Relaxed structures from a DFT study of WCl5 adsorbed on GaN(0001), with OH on three in four of the top Ga atoms and H2O on the rest

They can include metastable forms and reference structures, such as a clean host or a free molecule. Learned potentials proposed many of the starting structures, and made any amorphous part.

A slab (Cl5Ga48H24N48O12W, net moment 1 μB), relaxed in r2SCAN+rVV10 with the first 57 atoms held:
138
Lattice="11.0056 0 0 -5.5028 9.5311 0 0 0 33" pbc="T T F"
H 1.828 0.011 5
H -0.904 1.588 5.001
H 1.827 3.166 5.001
H 7.331 3.188 5
H 4.599 4.765 5.001
H 7.33 6.343 5
H 1.828 6.365 5.001
H -0.904 7.942 5.001
H 1.827 9.52 5.001
N 7.339 0.003 6.021
N 4.586 1.588 5.954
N 10.085 1.588 6.021
N 1.836 3.18 6.021
N 7.339 3.174 6.02
N -0.917 4.766 5.954
N 4.582 4.765 6.021
N -3.667 6.357 6.02
N 1.836 6.351 6.021
N -0.921 7.942 6.021
N 4.586 7.942 5.954
N -3.667 9.528 6.02
Ga 3.708 0.068 6.604
Ga 0.917 1.588 6.64
Ga 6.341 1.589 6.604
Ga 3.708 3.109 6.604
Ga -1.795 3.245 6.604
Ga 0.839 4.766 6.604
Ga 6.42 4.765 6.64
Ga -1.795 6.286 6.604
Ga 3.708 6.422 6.604
Ga 0.917 7.942 6.64
Ga 6.342 7.943 6.604
Ga 3.708 9.463 6.603
N 3.668 0 8.56
N 9.171 0 8.56
N 0.917 1.589 8.56
N 6.42 1.589 8.56
N -1.834 3.177 8.56
N 3.668 3.177 8.56
N 0.917 4.766 8.56
N 6.42 4.766 8.56
N -1.834 6.354 8.56
N 3.668 6.354 8.56
N -4.586 7.943 8.56
N 0.917 7.943 8.56
Ga 1.834 0 9.198
Ga 7.337 0 9.198
Ga -0.917 1.589 9.198
Ga 4.586 1.589 9.198
Ga 1.834 3.177 9.198
Ga 7.337 3.177 9.198
Ga -0.917 4.766 9.198
Ga 4.586 4.766 9.198
Ga -3.668 6.354 9.198
Ga 1.834 6.354 9.198
Ga -0.917 7.943 9.198
Ga 4.586 7.943 9.198
N -0.907 1.591 11.12
N 1.845 3.178 11.144
N 7.332 3.159 11.145
N -0.913 4.777 11.127
N 7.332 6.337 11.124
N 1.826 6.361 11.139
N 4.581 7.945 11.123
N -3.65 9.527 11.139
N 7.319 0.002 11.154
N 4.584 1.593 11.172
N 4.585 4.754 11.151
N -0.915 7.957 11.16
Ga 6.421 7.934 11.75
Ga 3.674 0.013 11.836
Ga 9.166 0.008 11.75
Ga 0.927 1.583 11.769
Ga 6.409 1.586 11.847
Ga -1.825 3.186 11.752
Ga 3.666 3.172 11.833
Ga 6.427 4.749 11.79
Ga 0.916 4.765 11.789
Ga -1.842 6.357 11.771
Ga 3.664 6.356 11.762
Ga 0.92 7.939 11.822
N 9.175 0.015 13.676
N 0.931 1.574 13.687
N -1.801 3.186 13.669
N 6.434 4.731 13.729
N 0.912 4.765 13.721
N -1.858 6.361 13.7
N 3.669 6.367 13.695
N 6.413 7.92 13.663
N 3.672 0.024 13.834
N 6.402 1.584 13.834
N 3.663 3.186 13.824
N 0.92 7.931 13.789
Ga -0.9 1.59 14.263
Ga -0.919 4.773 14.342
Ga 4.6 4.796 14.314
Ga -0.931 7.925 14.341
Ga 4.59 7.952 14.262
Ga 1.799 3.173 14.399
Ga 7.396 3.173 14.388
Ga 1.853 6.322 14.406
Ga 7.32 6.348 14.354
Ga -3.709 9.509 14.367
Ga 1.867 9.524 14.413
Ga 4.577 1.613 14.532
O 1.426 2.795 16.144
O 7.999 3.204 16.112
O -4.122 9.12 16.099
O -0.843 1.746 16.166
O -0.904 5.084 16.179
O 4.824 5.052 16.183
O 2.243 6.018 16.162
O 7.036 6.24 16.172
O -1.097 7.546 16.193
O 4.54 8.125 16.165
O 2.377 9.422 16.157
H -1.031 6.489 16.344
O 4.498 1.705 16.441
H 0.041 2.241 16.373
H 9.344 2.282 16.402
H 5.693 5.6 16.368
H 5.386 8.64 16.376
H 3.688 8.671 16.369
H -1.694 4.649 16.55
H 4.018 5.453 16.582
H -3.866 7.12 16.568
H 1.503 5.72 16.704
H 1.76 0.146 16.809
H 7.346 3.162 16.842
H 1.906 3.229 16.872
H -0.687 8.083 16.924
H 1.709 9.399 16.868
W 4.439 1.791 18.277
Cl 0.216 9.211 18.288
Cl 6.37 3.137 18.52
Cl 3.16 3.754 18.479
Cl 2.463 0.545 18.607
Cl 4.627 1.609 20.581

A slab (Cl5Ga48H24N48O12W, net moment 1 μB), relaxed in r2SCAN+rVV10 with the first 57 atoms held:
138
Lattice="11.0056 0 0 -5.5028 9.5311 0 0 0 33" pbc="T T F"
H 1.828 0.011 5
H -0.904 1.588 5.001
H 1.827 3.166 5.001
H 7.331 3.188 5
H 4.599 4.765 5.001
H 7.33 6.343 5
H 1.828 6.365 5.001
H -0.904 7.942 5.001
H 1.827 9.52 5.001
N 7.339 0.003 6.021
N 4.586 1.588 5.954
N 10.085 1.588 6.021
N 1.836 3.18 6.021
N 7.339 3.174 6.02
N -0.917 4.766 5.954
N 4.582 4.765 6.021
N -3.667 6.357 6.02
N 1.836 6.351 6.021
N -0.921 7.942 6.021
N 4.586 7.942 5.954
N -3.667 9.528 6.02
Ga 3.708 0.068 6.604
Ga 0.917 1.588 6.64
Ga 6.341 1.589 6.604
Ga 3.708 3.109 6.604
Ga -1.795 3.245 6.604
Ga 0.839 4.766 6.604
Ga 6.42 4.765 6.64
Ga -1.795 6.286 6.604
Ga 3.708 6.422 6.604
Ga 0.917 7.942 6.64
Ga 6.342 7.943 6.604
Ga 3.708 9.463 6.603
N 3.668 0 8.56
N 9.171 0 8.56
N 0.917 1.589 8.56
N 6.42 1.589 8.56
N -1.834 3.177 8.56
N 3.668 3.177 8.56
N 0.917 4.766 8.56
N 6.42 4.766 8.56
N -1.834 6.354 8.56
N 3.668 6.354 8.56
N -4.586 7.943 8.56
N 0.917 7.943 8.56
Ga 1.834 0 9.198
Ga 7.337 0 9.198
Ga -0.917 1.589 9.198
Ga 4.586 1.589 9.198
Ga 1.834 3.177 9.198
Ga 7.337 3.177 9.198
Ga -0.917 4.766 9.198
Ga 4.586 4.766 9.198
Ga -3.668 6.354 9.198
Ga 1.834 6.354 9.198
Ga -0.917 7.943 9.198
Ga 4.586 7.943 9.198
N 4.585 1.6 11.134
N 1.826 3.176 11.132
N 7.334 3.169 11.143
N -0.933 4.753 11.148
N 4.594 4.775 11.13
N -3.667 6.351 11.133
N -0.903 7.938 11.133
N -3.666 9.528 11.123
N 1.837 9.524 11.146
N -0.921 1.598 11.158
N 1.836 6.359 11.154
N 4.585 7.946 11.16
Ga 3.675 0.004 11.77
Ga 9.172 0.009 11.797
Ga 0.926 1.574 11.776
Ga 6.411 1.583 11.793
Ga 3.669 3.195 11.772
Ga 9.146 3.177 11.836
Ga 0.902 4.765 11.761
Ga 6.425 4.76 11.791
Ga 3.68 6.344 11.806
Ga -1.835 6.356 11.777
Ga -4.571 7.944 11.79
Ga 0.917 7.948 11.8
N 3.697 0.001 13.672
N 6.406 1.542 13.725
N 0.943 1.575 13.71
N 3.631 3.24 13.694
N 0.886 4.78 13.71
N 6.438 4.767 13.708
N -1.822 6.359 13.713
N -4.554 7.958 13.726
N 9.172 0.024 13.773
N 9.119 3.177 13.821
N 3.681 6.339 13.772
N 0.924 7.945 13.782
Ga 1.819 3.199 14.263
Ga -3.651 6.345 14.344
Ga 1.842 6.344 14.291
Ga 4.612 7.961 14.313
Ga 1.911 0.037 14.407
Ga 7.335 0.014 14.357
Ga -0.885 1.607 14.387
Ga 4.544 1.67 14.434
Ga -0.947 4.777 14.367
Ga -0.944 7.965 14.355
Ga 7.217 3.146 14.492
Ga 4.65 4.714 14.465
O 5.508 3.087 15.58
O 3.351 1.39 15.884
O -0.282 1.698 16.121
O 1.723 3.2 16.191
O -0.727 5.098 16.21
O 7.265 6.08 16.176
O 1.577 6.176 16.221
O 4.744 7.859 16.153
O -1.257 8.12 16.174
O 7.334 0.111 16.288
H 2.474 2.516 16.345
H 0.881 2.629 16.346
O 4.738 5.387 16.324
O -3.769 8.953 16.275
H 0.686 5.675 16.38
H 4.547 6.383 16.402
H -4.529 8.335 16.401
H 5.459 3.006 16.543
H 5.718 5.398 16.514
H -2.909 8.475 16.455
H 3.71 0.833 16.589
H -2.9 5.797 16.555
H -0.994 7.346 16.684
H -0.894 4.315 16.752
H 4.347 8.516 16.753
H -0.843 1.472 16.874
Cl 8.037 2.881 16.91
H 1.645 6.908 16.861
W 7.328 0.622 18.014
Cl 5.112 1.325 18.23
Cl 9.6 0.053 18.459
Cl 1.225 8.081 18.854
Cl 7.626 1.885 19.947

A slab (Cl5Ga48H24N48O12W, net moment 1 μB), relaxed in r2SCAN+rVV10 with the first 57 atoms held:
138
Lattice="11.0056 0 0 -5.5028 9.5311 0 0 0 33" pbc="T T F"
H 1.828 0.011 5
H -0.904 1.588 5.001
H 1.827 3.166 5.001
H 7.331 3.188 5
H 4.599 4.765 5.001
H 7.33 6.343 5
H 1.828 6.365 5.001
H -0.904 7.942 5.001
H 1.827 9.52 5.001
N 7.339 0.003 6.021
N 4.586 1.588 5.954
N 10.085 1.588 6.021
N 1.836 3.18 6.021
N 7.339 3.174 6.02
N -0.917 4.766 5.954
N 4.582 4.765 6.021
N -3.667 6.357 6.02
N 1.836 6.351 6.021
N -0.921 7.942 6.021
N 4.586 7.942 5.954
N -3.667 9.528 6.02
Ga 3.708 0.068 6.604
Ga 0.917 1.588 6.64
Ga 6.341 1.589 6.604
Ga 3.708 3.109 6.604
Ga -1.795 3.245 6.604
Ga 0.839 4.766 6.604
Ga 6.42 4.765 6.64
Ga -1.795 6.286 6.604
Ga 3.708 6.422 6.604
Ga 0.917 7.942 6.64
Ga 6.342 7.943 6.604
Ga 3.708 9.463 6.603
N 3.668 0 8.56
N 9.171 0 8.56
N 0.917 1.589 8.56
N 6.42 1.589 8.56
N -1.834 3.177 8.56
N 3.668 3.177 8.56
N 0.917 4.766 8.56
N 6.42 4.766 8.56
N -1.834 6.354 8.56
N 3.668 6.354 8.56
N -4.586 7.943 8.56
N 0.917 7.943 8.56
Ga 1.834 0 9.198
Ga 7.337 0 9.198
Ga -0.917 1.589 9.198
Ga 4.586 1.589 9.198
Ga 1.834 3.177 9.198
Ga 7.337 3.177 9.198
Ga -0.917 4.766 9.198
Ga 4.586 4.766 9.198
Ga -3.668 6.354 9.198
Ga 1.834 6.354 9.198
Ga -0.917 7.943 9.198
Ga 4.586 7.943 9.198
N 4.588 1.595 11.14
N 10.088 1.588 11.139
N 1.836 3.169 11.135
N 7.341 3.175 11.138
N -0.92 4.763 11.142
N 4.582 4.776 11.136
N -3.662 6.344 11.134
N 1.831 6.361 11.15
N -0.913 7.939 11.143
N 4.583 7.949 11.144
N -3.666 9.528 11.132
N 7.334 -0.001 11.161
Ga 3.675 0.002 11.778
Ga 9.178 0.006 11.807
Ga 0.913 1.58 11.775
Ga 6.415 1.6 11.799
Ga -1.831 3.174 11.803
Ga 3.674 3.186 11.785
Ga 0.914 4.756 11.768
Ga 6.417 4.758 11.779
Ga -1.83 6.351 11.799
Ga 3.671 6.365 11.797
Ga 0.908 7.944 11.809
Ga 6.423 7.932 11.765
N 3.676 0.002 13.708
N 0.92 1.568 13.709
N -1.826 3.164 13.744
N 3.672 3.199 13.726
N 0.92 4.741 13.706
N 6.41 4.756 13.7
N -4.57 7.924 13.698
N 9.18 0.007 13.763
N 6.406 1.607 13.754
N -1.83 6.344 13.751
N 3.663 6.38 13.753
N 0.9 7.937 13.78
Ga 7.335 0.011 14.346
Ga 1.842 3.159 14.298
Ga 1.83 6.33 14.31
Ga 7.333 6.335 14.31
Ga -3.657 9.518 14.289
Ga -0.904 1.588 14.435
Ga 4.565 1.598 14.39
Ga 7.343 3.187 14.392
Ga -0.914 4.743 14.388
Ga 4.592 4.777 14.395
Ga -0.945 7.949 14.425
Ga 4.613 7.95 14.401
O -0.464 1.839 16.197
O 4.212 1.758 16.185
O 1.917 2.89 16.2
O 7.603 3.561 16.181
O 4.816 4.942 16.192
O -0.637 4.995 16.185
O 1.698 5.989 16.166
O 7.218 6.077 16.224
O 5.093 8.071 16.16
O -1.295 8.253 16.2
O -3.649 9.288 16.198
H 1.081 2.384 16.449
H 2.771 2.357 16.394
H 7.444 5.072 16.355
H 0.793 5.587 16.423
H 6.252 6.077 16.449
H -4.5 8.786 16.434
H -2.803 8.777 16.429
Cl 7.289 0.291 16.518
H 4.458 0.97 16.689
H -0.961 4.275 16.74
H 4.017 4.939 16.728
H 7.02 3.092 16.791
H 4.411 7.933 16.843
H 10.053 1.365 16.886
H 2.138 6.562 16.887
H -0.875 7.708 16.887
O 2.99 7.351 17.815
Cl 0.261 7.131 18.905
Cl 9.76 0.178 19.136
W 2.333 8.329 19.107
Cl 6.552 0.674 19.584
Cl 2.837 7.346 21.058

A slab (Cl5Ga48H24N48O12W, net moment 1 μB), relaxed in r2SCAN+rVV10 with the first 57 atoms held:
138
Lattice="11.0056 0 0 -5.5028 9.5311 0 0 0 33" pbc="T T F"
H 1.828 0.011 5
H -0.904 1.588 5.001
H 1.827 3.166 5.001
H 7.331 3.188 5
H 4.599 4.765 5.001
H 7.33 6.343 5
H 1.828 6.365 5.001
H -0.904 7.942 5.001
H 1.827 9.52 5.001
N 7.339 0.003 6.021
N 4.586 1.588 5.954
N 10.085 1.588 6.021
N 1.836 3.18 6.021
N 7.339 3.174 6.02
N -0.917 4.766 5.954
N 4.582 4.765 6.021
N -3.667 6.357 6.02
N 1.836 6.351 6.021
N -0.921 7.942 6.021
N 4.586 7.942 5.954
N -3.667 9.528 6.02
Ga 3.708 0.068 6.604
Ga 0.917 1.588 6.64
Ga 6.341 1.589 6.604
Ga 3.708 3.109 6.604
Ga -1.795 3.245 6.604
Ga 0.839 4.766 6.604
Ga 6.42 4.765 6.64
Ga -1.795 6.286 6.604
Ga 3.708 6.422 6.604
Ga 0.917 7.942 6.64
Ga 6.342 7.943 6.604
Ga 3.708 9.463 6.603
N 3.668 0 8.56
N 9.171 0 8.56
N 0.917 1.589 8.56
N 6.42 1.589 8.56
N -1.834 3.177 8.56
N 3.668 3.177 8.56
N 0.917 4.766 8.56
N 6.42 4.766 8.56
N -1.834 6.354 8.56
N 3.668 6.354 8.56
N -4.586 7.943 8.56
N 0.917 7.943 8.56
Ga 1.834 0 9.198
Ga 7.337 0 9.198
Ga -0.917 1.589 9.198
Ga 4.586 1.589 9.198
Ga 1.834 3.177 9.198
Ga 7.337 3.177 9.198
Ga -0.917 4.766 9.198
Ga 4.586 4.766 9.198
Ga -3.668 6.354 9.198
Ga 1.834 6.354 9.198
Ga -0.917 7.943 9.198
Ga 4.586 7.943 9.198
N 1.837 0 11.133
N 4.588 1.593 11.135
N 10.085 1.588 11.142
N 1.831 3.172 11.133
N 7.34 3.177 11.138
N -0.921 4.763 11.145
N 4.581 4.777 11.134
N -3.661 6.347 11.135
N 1.831 6.361 11.149
N -0.914 7.94 11.143
N 4.583 7.947 11.145
N 7.337 -0.001 11.16
Ga 3.677 0.005 11.778
Ga 9.18 0.003 11.809
Ga 0.912 1.584 11.775
Ga 6.415 1.6 11.794
Ga 3.671 3.183 11.776
Ga 9.171 3.175 11.808
Ga 0.913 4.76 11.774
Ga 6.414 4.76 11.778
Ga -1.828 6.352 11.801
Ga 3.669 6.362 11.802
Ga 0.909 7.945 11.807
Ga 6.423 7.935 11.762
N 3.678 0.008 13.711
N 0.916 1.574 13.712
N 6.405 1.605 13.744
N 3.667 3.189 13.705
N 0.915 4.748 13.714
N 6.407 4.762 13.697
N -4.568 7.931 13.696
N 9.171 3.163 13.754
N -1.827 6.348 13.758
N 3.663 6.377 13.756
N 0.903 7.94 13.773
N 3.683 9.53 13.774
Ga 7.333 0.011 14.334
Ga 1.845 3.169 14.295
Ga 1.833 6.331 14.33
Ga 7.333 6.335 14.298
Ga -3.656 9.525 14.279
Ga -0.907 1.588 14.431
Ga 4.566 1.606 14.387
Ga 7.326 3.192 14.392
Ga -0.921 4.744 14.401
Ga 4.58 4.767 14.404
Ga 4.618 7.937 14.403
Ga -0.937 7.955 14.425
O -0.528 1.867 16.208
O 4.232 1.858 16.181
O 1.851 2.917 16.201
O 7.337 3.636 16.173
O 4.475 4.936 16.193
O -0.679 4.966 16.207
O 1.55 6.152 16.176
O 7.158 6.185 16.218
O 5.117 7.957 16.175
O -1.297 8.286 16.195
O -3.613 9.325 16.198
H 1.02 2.393 16.434
H 2.702 2.424 16.43
H 7.187 5.187 16.427
H 0.706 5.649 16.446
H -2.74 8.825 16.415
Cl 7.288 0.342 16.508
H 6.259 6.532 16.453
H -4.431 8.824 16.477
H 4.651 4.101 16.643
H 4.561 1.144 16.742
H -0.898 4.179 16.721
H 7.432 2.93 16.821
H 4.409 7.821 16.838
H 10.095 1.294 16.895
H 2.108 6.566 16.909
H -0.852 7.791 16.903
O 2.991 7.426 17.826
Cl 9.882 0.249 19.02
Cl 0.261 7.379 18.972
W 2.386 8.471 19.081
Cl 6.72 0.91 19.549
Cl 2.9 7.544 21.057

A slab (Cl5Ga48H24N48O12W, net moment 1 μB), relaxed in r2SCAN+rVV10 with the first 57 atoms held:
138
Lattice="11.0056 0 0 -5.5028 9.5311 0 0 0 33" pbc="T T F"
H 1.828 0.011 5
H -0.904 1.588 5.001
H 1.827 3.166 5.001
H 7.331 3.188 5
H 4.599 4.765 5.001
H 7.33 6.343 5
H 1.828 6.365 5.001
H -0.904 7.942 5.001
H 1.827 9.52 5.001
N 7.339 0.003 6.021
N 4.586 1.588 5.954
N 10.085 1.588 6.021
N 1.836 3.18 6.021
N 7.339 3.174 6.02
N -0.917 4.766 5.954
N 4.582 4.765 6.021
N -3.667 6.357 6.02
N 1.836 6.351 6.021
N -0.921 7.942 6.021
N 4.586 7.942 5.954
N -3.667 9.528 6.02
Ga 3.708 0.068 6.604
Ga 0.917 1.588 6.64
Ga 6.341 1.589 6.604
Ga 3.708 3.109 6.604
Ga -1.795 3.245 6.604
Ga 0.839 4.766 6.604
Ga 6.42 4.765 6.64
Ga -1.795 6.286 6.604
Ga 3.708 6.422 6.604
Ga 0.917 7.942 6.64
Ga 6.342 7.943 6.604
Ga 3.708 9.463 6.603
N 3.668 0 8.56
N 9.171 0 8.56
N 0.917 1.589 8.56
N 6.42 1.589 8.56
N -1.834 3.177 8.56
N 3.668 3.177 8.56
N 0.917 4.766 8.56
N 6.42 4.766 8.56
N -1.834 6.354 8.56
N 3.668 6.354 8.56
N -4.586 7.943 8.56
N 0.917 7.943 8.56
Ga 1.834 0 9.198
Ga 7.337 0 9.198
Ga -0.917 1.589 9.198
Ga 4.586 1.589 9.198
Ga 1.834 3.177 9.198
Ga 7.337 3.177 9.198
Ga -0.917 4.766 9.198
Ga 4.586 4.766 9.198
Ga -3.668 6.354 9.198
Ga 1.834 6.354 9.198
Ga -0.917 7.943 9.198
Ga 4.586 7.943 9.198
N 1.837 0 11.131
N 4.593 1.596 11.142
N 10.085 1.59 11.14
N 1.836 3.171 11.136
N 7.339 3.172 11.141
N -0.917 4.76 11.141
N 4.579 4.777 11.136
N 7.341 6.344 11.13
N -0.912 7.941 11.139
N 4.58 7.949 11.146
N 7.333 0 11.158
N 1.831 6.361 11.152
Ga 3.677 0.005 11.773
Ga 9.173 0.008 11.809
Ga 0.911 1.582 11.774
Ga 6.42 1.595 11.813
Ga 3.674 3.184 11.786
Ga 9.171 3.175 11.807
Ga 0.916 4.759 11.774
Ga 6.413 4.757 11.776
Ga -1.83 6.349 11.782
Ga 3.67 6.363 11.806
Ga 0.91 7.947 11.811
Ga 6.422 7.934 11.757
N 3.679 0.007 13.704
N 0.918 1.571 13.709
N 3.671 3.194 13.725
N 0.921 4.746 13.72
N 6.403 4.759 13.693
N -1.833 6.339 13.724
N -4.569 7.929 13.688
N 9.174 0.015 13.761
N 6.413 1.602 13.775
N 9.173 3.171 13.753
N 3.664 6.38 13.768
N 0.897 7.942 13.775
Ga 1.845 3.159 14.296
Ga 1.829 6.344 14.325
Ga 7.328 6.336 14.283
Ga -3.656 9.521 14.281
Ga 7.334 0.008 14.396
Ga -0.907 1.591 14.43
Ga 4.57 1.6 14.39
Ga 7.335 3.196 14.4
Ga -0.918 4.753 14.38
Ga 4.591 4.772 14.413
Ga -0.954 7.944 14.394
Ga 4.612 7.962 14.386
O 5.131 8.094 16.135
O 4.23 1.724 16.19
O -0.479 1.873 16.193
O 1.921 2.886 16.205
O 7.534 3.567 16.2
O 4.841 4.83 16.2
O -0.694 5.021 16.195
O 1.639 6.031 16.182
O 7.327 6.104 16.19
O -1.331 8.118 16.189
O -3.62 9.32 16.191
H 7.413 5.073 16.334
H 2.761 2.346 16.408
H 0.754 5.586 16.418
H -4.477 8.833 16.431
H -2.79 8.775 16.405
H 1.08 2.386 16.453
Cl 7.401 0.051 16.569
H 6.476 6.35 16.613
H 4.499 0.951 16.702
H 6.79 3.259 16.735
H -0.993 4.267 16.72
H -1.242 7.287 16.674
H 4.081 4.694 16.773
H 4.466 8.274 16.815
H 10.049 1.381 16.876
H 2.149 6.443 16.956
O 3.08 6.926 18.029
Cl 4.547 9.464 19.013
Cl 6.32 6.795 19.064
W 4.049 7.154 19.425
Cl 3.969 4.981 20.238
Cl 2.865 7.847 21.24

A slab (Ga48H24N48O12), relaxed in r2SCAN+rVV10 with the first 57 atoms held:
132
Lattice="11.0056 0 0 -5.5028 9.5311 0 0 0 29" pbc="T T F"
H 1.828 0.011 5
H -0.904 1.588 5.001
H 1.827 3.166 5.001
H 7.331 3.188 5
H 4.599 4.765 5.001
H 7.33 6.343 5
H 1.828 6.365 5.001
H -0.904 7.942 5.001
H 1.827 9.52 5.001
N 7.339 0.003 6.021
N 4.586 1.588 5.954
N 10.085 1.588 6.021
N 1.836 3.18 6.021
N 7.339 3.174 6.02
N -0.917 4.766 5.954
N 4.582 4.765 6.021
N -3.667 6.357 6.02
N 1.836 6.351 6.021
N -0.921 7.942 6.021
N 4.586 7.942 5.954
N -3.667 9.528 6.02
Ga 3.708 0.068 6.604
Ga 0.917 1.588 6.64
Ga 6.341 1.589 6.604
Ga 3.708 3.109 6.604
Ga -1.795 3.245 6.604
Ga 0.839 4.766 6.604
Ga 6.42 4.765 6.64
Ga -1.795 6.286 6.604
Ga 3.708 6.422 6.604
Ga 0.917 7.942 6.64
Ga 6.342 7.943 6.604
Ga 3.708 9.463 6.603
N 3.668 0 8.56
N 9.171 0 8.56
N 0.917 1.589 8.56
N 6.42 1.589 8.56
N -1.834 3.177 8.56
N 3.668 3.177 8.56
N 0.917 4.766 8.56
N 6.42 4.766 8.56
N -1.834 6.354 8.56
N 3.668 6.354 8.56
N -4.586 7.943 8.56
N 0.917 7.943 8.56
Ga 1.834 0 9.198
Ga 7.337 0 9.198
Ga -0.917 1.589 9.198
Ga 4.586 1.589 9.198
Ga 1.834 3.177 9.198
Ga 7.337 3.177 9.198
Ga -0.917 4.766 9.198
Ga 4.586 4.766 9.198
Ga -3.668 6.354 9.198
Ga 1.834 6.354 9.198
Ga -0.917 7.943 9.198
Ga 4.586 7.943 9.198
N -0.91 1.599 11.133
N 1.839 3.177 11.141
N 7.332 3.166 11.145
N -0.916 4.78 11.139
N 4.591 4.762 11.149
N 1.831 6.35 11.137
N 7.334 6.341 11.139
N -0.912 7.944 11.143
N 4.581 7.952 11.135
N -3.664 9.528 11.132
N 1.824 9.527 11.145
N 4.584 1.59 11.155
Ga 9.164 0.016 11.761
Ga 0.929 1.585 11.776
Ga 6.412 1.58 11.819
Ga -1.832 3.196 11.77
Ga 3.667 3.174 11.805
Ga 0.914 4.762 11.798
Ga 6.428 4.752 11.799
Ga -1.838 6.364 11.8
Ga 3.664 6.359 11.764
Ga -4.583 7.939 11.765
Ga 0.918 7.931 11.806
Ga -1.833 9.527 11.802
N 9.174 0.036 13.708
N 0.934 1.577 13.709
N -1.821 3.203 13.702
N 0.914 4.754 13.737
N -1.859 6.374 13.743
N 3.678 6.373 13.707
N 0.93 7.913 13.744
N 6.412 7.932 13.696
N -1.847 9.522 13.741
N 6.409 1.564 13.782
N 3.668 3.189 13.769
N 6.434 4.728 13.754
Ga -0.895 1.62 14.261
Ga 4.596 4.779 14.302
Ga 4.589 7.965 14.261
Ga 4.559 1.576 14.424
Ga 7.37 3.142 14.389
Ga 1.826 3.173 14.399
Ga -0.918 4.796 14.388
Ga 1.846 6.326 14.394
Ga 7.319 6.347 14.38
Ga -0.916 7.943 14.405
Ga -3.677 9.509 14.368
Ga 1.84 9.502 14.388
O 4.335 1.591 16.238
O -0.852 1.858 16.2
O 1.634 2.993 16.221
O 7.797 3.031 16.185
O -0.802 4.981 16.203
O 4.633 5.059 16.214
O 2.209 6.085 16.189
O 6.965 6.281 16.191
O -0.774 8.139 16.219
O 4.5 8.196 16.188
O -4.055 9.243 16.167
O 2.19 9.298 16.195
H -0.025 2.363 16.444
H 9.313 2.373 16.417
H 3.764 5.535 16.424
H 5.452 5.617 16.416
H 3.602 8.672 16.372
H 5.29 8.745 16.44
H 4.486 0.697 16.582
H 2.461 2.643 16.59
H -1.674 4.892 16.611
H 1.551 5.499 16.592
H -3.902 7.163 16.569
H -0.753 7.266 16.634
H 1.478 8.79 16.611
H 1.892 0.346 16.74
H 7.096 2.662 16.734
